Calculated properties

## InAu2Ca (space group Fm-3m), Cd substitutional on Au (CdAu), substitution level 1/16
r2SCAN+SOC results
substitution energy: 0.56 eV

## ZnCu6Pt (space group P4/mmm), neutral antisite Pt on the Cu sublattice (PtCu) (site 1 of 2), 32-atom supercell
LDA results
DOS near EF (about ±0.4 eV): 0.296 states/eV per atom

## La4Mg5Ca (space group P4/mmm)
PBEsol results
lowest optical phonon frequency at Γ (imaginary shown as negative): 44.75 cm-1

## chalcopyrite cadmium germanium diarsenide, Ga substitutional on Cd (GaCd), substitution level 1/8
N12 results
calculated HOMO-LUMO energy gap ΔEHL: 0.000 eV

## Fe2Mn (001) (space group Fmmm), 17.9 Å slab
r2SCAN results
work function φ: 4.98 eV

## CoZr6Cl15 (space group Im-3m), neutral Cu at an interstitial site (Cu_i), 44 atoms per supercell, pure elements as reference
r2SCAN results
formation energy E_f: 2.31 eV

## RhNb4 (space group R-3m), neutral Rh-site vacancy (VRh), 35-atom supercell
r2SCAN results
mean outward relaxation of the nearest neighbours around the defect: -0.072 angstrom
largest atomic shift in the host crystal: 0.086 angstrom

## Sn4PtIr3La2 (space group P-4m2)
HSE06 results
DOS near EF (about ±0.4 eV): 0.516 states/eV per atom

## ordered Ta0.75Nb0.25Se2 (space group P-3m1)
HSE12s results
remark: doubtful: it includes the strain energy of another functional's geometry
mixing enthalpy with respect to P-3m1 TaSe2 and P-3m1 NbSe2: -2.154 meV atom⁻¹

## ordered Sn0.125Si0.375Ge0.5 (space group Pm), C substitutional on Ge (CGe) (site 6 of 8), substitution level 1/16
LC-ωPBE results
calculated largest gap near EF: 3.917 eV
calculated HOMO-LUMO energy gap ΔEHL: 3.917 eV

## zinc orthosilicate phase II, Te substitutional on Si (TeSi), substitution level 1/4
HSE06 results
remark: doubtful: it includes the strain energy of another functional's geometry
substitution energy: 7.51 eV

## B19 TiPd (space group Pmma)
M11-L results
DOS near EF (about ±0.4 eV): 1.306 states/eV per atom

## Au2Pd2V (110) (space group I4/mmm), 3.9 Å slab
PBEsol results
surface energy per unit area: 1.77 J/m^2

## BiRhCa (100) (space group Pnma), 7.3 Å slab
HSEsol results
remark: doubtful: this k-mesh is coarse for a metal
work function φ: 3.96 eV

## Ca2Cu2Sn (space group C2/c), (010) surface, 8.4 Å film
PBEsol results
DOS near EF (about ±0.4 eV): 0.449 states/eV per atom

## Ir9HfSc2 (space group P4/mmm), neutral Sc-site vacancy (VSc), 24-atom supercell
r2SCAN+D3(BJ) results
DOS near EF (about ±0.4 eV): 0.809 states/eV per atom

## hafnium dioxide (HfO2) (space group C2/m), (110) face, 8.9 Å slab
PBEsol results
surface energy per unit area: 0.91 J/m^2

## Zr2Mo2C3 (space group P-1), B substituting for C (next to 3 Mo and 3 Zr), 1 in 15
PET-OMat-S (machine-learned potential) results
substitution energy: 0.32 eV

## Y8As3PS4 (space group R-3m)
HSE06 results
DOS near EF (about ±0.4 eV): 0.278 states/eV per atom

## Lu2Ba2O5 (space group Ima2)
HSE06 results
calculated largest gap near EF: 3.805 eV
calculated HOMO-LUMO energy gap ΔEHL: 3.805 eV

## AlCuTi (space group P-6m2), neutral Ti-site vacancy (VTi), 36 atoms per supercell, pure elements as reference
PET-MAD-S 1.6 (machine-learned potential) results
formation energy E_f: 2.33 eV

## Sn2ZnO3 (space group Pmn21)
MACE-MPA-0+D3(BJ) (machine-learned potential) results
enthalpy of formation: -1.33 eV per atom

## CdCu2GeSeS3 (space group Cm)
PBEsol results
median of the optical transition energies: 3.340 eV
mixing enthalpy with respect to I-42m Cu2CdGeSe4 and I-42m Cu2CdGeS4: 3.159 meV atom⁻¹

## HfSnPt2Se8 (space group C2/m), neutral Hf-on-Pt antisite, 24-atom cell, from the pure elements
OFR2 results
remark: doubtful: it includes the strain energy of another functional's geometry
formation energy E_f: -2.03 eV